Calculated properties

## titanium nitride (TiN), point defect Nb_Ti
RPBE results
remark: not checked against measurements
isotropic principal value of the elastic dipole (positive if it expands the crystal): 4.4 eV

## MgO [Fm-3m], Zr on Mg's site, in its lowest form at each charge
DD-r²SCAN results
remark: not checked against measurements
isotropic principal value of the elastic dipole (positive if it expands the crystal) (charge +2, Fermi level at the valence band top): 11.6 eV

## cubic BN [No. 216], point defect Mn_B, global-minimum configuration found for each charge state
DD-r²SCAN results
remark: not checked against measurements
isotropic principal value of the elastic dipole (positive if it expands the crystal) (charge -1, Fermi level at the valence band top): 30.4 eV

## gallium arsenide (GaAs), point defect C_As, global-minimum configuration found for each charge state
r2SCAN results
isotropic principal value of the elastic dipole (positive if it expands the crystal) (charge -1, Fermi level at the valence band top): -12.4 eV

## B2 RuAl [Pm-3m], Hf on Ru's site
PBEsol results
remark: not checked against measurements
isotropic principal value of the elastic dipole (positive if it expands the crystal): 12.9 eV

## Ir, point defect Hf_Ir
r2SCAN results
remark: the same calculation in PBEsol missed its lab check
isotropic principal value of the elastic dipole (positive if it expands the crystal): 11.1 eV

## B2 AlNi, point defect Cr_Al
RPBE results
remark: not checked against measurements
isotropic principal value of the elastic dipole (positive if it expands the crystal): 1.0 eV

## Ag, point defect H_i, ground-state configuration along the migration path
RPBE results
remark: a rival form or path lies close; the same calculation in PBEsol missed its lab check
isotropic principal value of the elastic dipole (positive if it expands the crystal): 1.5 eV